DFT results

AlInO3 (P6_3/mmc, #194), neutral vacancy on the Al sublattice (VAl), 30-atom simulation cell / PBE+D3(BJ) / total magnetic moment per cell: 3 μB / maximum atom-resolved spin moment: 0.342 μB
Sr2SnS4 (Ama2), Cl substituting for S (5-fold site), 12.5% Cl / DFT-PBEsol / total magnetic moment per cell: 0.956 μB / maximum atom-resolved spin moment: 0.240 μB
stishovite (SiO2), O-site P (PO), (001)-oriented, in-plane biaxial strain of +1%, 1 of 16 sites doped / DFT-r2SCAN / total magnetic moment per cell: 1 μB / maximum atom-resolved spin moment: 0.310 μB
Ga4P3As (R3m, #160), P-site Sn (SnP) (site 1 of 3), 1-in-12 replacement / DFT (LDA) (remark: doubtful: the moment doesn't fit the electron count, so bands are partly filled on this k-mesh) / total magnetic moment per cell: 0.554 μB / maximum atom-resolved spin moment: 0.198 μB
A-type Sc2O3, O-site N (NO) (6-fold site), 11.1% N-doped / WC / total magnetic moment per cell: 1 μB / maximum atom-resolved spin moment: 0.589 μB
SnSi5C6 (P3m1), neutral Si vacancy (site 5 of 5), 36-atom cell / AM05 (remark: doubtful: the moment doesn't fit the electron count, so bands are partly filled on this k-mesh) / total magnetic moment per cell: 1.124 μB / maximum atom-resolved spin moment: 0.223 μB
Al2GaSb3 (P3m1, #156), Ga-site Si (SiGa) (site 1 of 2), 1-in-6 replacement / DFT (LDA) (remark: doubtful) / total magnetic moment per cell: 0.130 μB / maximum atom-resolved spin moment: 0.022 μB
ScCl3 (R-3, #148), Cl-site Te (TeCl), (0001)-oriented, in-plane biaxial strain of +1.5%, 1 of 24 sites doped / DFT-PBEsol / total magnetic moment per cell: 1 μB / maximum atom-resolved spin moment: 0.781 μB
Hf2TiO6 (C222, #21), Hf-site Ag (AgHf), 12.5% Ag-doped / DFT-PBEsol / total magnetic moment per cell: 1 μB / maximum atom-resolved spin moment: 0.173 μB
TiS3, neutral vacancy on the S sublattice (VS) (4-fold site) in a sheet, 32-atom simulation cell / DFT-PBEsol (remark: doubtful: the moment doesn't fit the electron count, so bands are partly filled on this k-mesh) / total magnetic moment per cell: 1.111 μB / maximum atom-resolved spin moment: 0.172 μB
InAs, neutral native As interstitial (As_i), 32-atom simulation cell / DFT-r2SCAN / total magnetic moment per cell: 0.926 μB / maximum atom-resolved spin moment: 0.167 μB
beta-Si3N4, Si-site Bi (BiSi), 1-in-12 replacement / DFT-PBE (remark: doubtful) / total magnetic moment per cell: 0.500 μB / maximum atom-resolved spin moment: 0.095 μB
delafossite CuLaO2, Cu-site Zn (ZnCu), 12.5% Zn-doped / PW91 (remark: doubtful: a missing or small moment may come from starting with too little spin, or none) / total magnetic moment per cell: 0.000 μB / maximum atom-resolved spin moment: 0.000 μB
Co2B (I4/mcm), O substituting for B, 1 in 8 / DFT-PBEsol (remark: doubtful) / total magnetic moment per cell: 16.19 μB
InGa3Se2S2 (P3m1), Ge substituting for Ga (next to 1 Ga and 3 S), 8.33% Ge / PBE+D3(BJ) (remark: doubtful: the moment doesn't fit the electron count, so bands are partly filled on this k-mesh) / total magnetic moment per cell: 0.684 μB / maximum atom-resolved spin moment: 0.087 μB
CoFeNa2F6 (C2/m, #12), neutral vacancy on the F sublattice (VF) (next to 1 Co, 1 Fe and 2 Na), 30-atom simulation cell / DFT (LDA) / total magnetic moment per cell: 20 μB / maximum atom-resolved spin moment: 3.650 μB